[PBE0-D3(BJ)//ωB97X-D3(BJ)] gas-phase dissociation TiCp(NH2) → Ti(NH2) + Cp (remark: not checked against measurements): bond dissociation energy at 0 K = 4.30 eV